{"compound": "hexagonal KNaO", "space_group": "P-62m, no. 189", "method": "hybrid DFT (HSE06)", "calculated E_g (direct) [eV]": 3.38}